1. Sr4La3Te4Cl6 in R-3m: r2SCAN calculated band gap 0.0 eV
2. RbTl2AlF6 in Fm-3m: HSE06 calculated band gap 5.9 eV
3. KOsCl6 in F-43m: r2SCAN+rVV10 calculated band gap 1.0 eV
4. Fr3SnBr5 in P4/mmm: HSE06 calculated band gap 1.4 eV